Computed values

PtNi3SiGe [P-6m2, hexagonal]; PBEsol+DMFT; largest long-lived d-shell local moment in the paramagnetic state: 0.106 μ_B; largest equal-time local magnetic moment of any d shell: 0.993 μ_B; mass enhancement factor: 1.369
Pt10FeNi [P2/m]; PBEsol+DMFT (remark: not the ground state); largest long-lived d-shell local moment in the paramagnetic state: 2.920 μ_B; largest equal-time local magnetic moment of any d shell: 3.046 μ_B
Ti3TaTl2C2 [P3m1], at 4.5 GPa; PBEsol+DMFT; largest long-lived d-shell local moment in the paramagnetic state: 0.124 μ_B; largest equal-time local magnetic moment of any d shell: 1.565 μ_B; mass enhancement factor: 1.079
cobalt [Im-3m, cubic]; PBEsol+DMFT; largest long-lived d-shell local moment in the paramagnetic state: 1.180 μ_B; largest equal-time local magnetic moment of any d shell: 1.725 μ_B; mass enhancement factor: 3.829